r²SCAN+rVV10, with polar phonons by Feynman's polaron predicts that orthorhombic Y2Se2S (space group #71) has an effective mass of the large electron polaron of 0.552 mₑ and a phonon-renormalized hole mass (Fröhlich polaron) of 0.572 mₑ.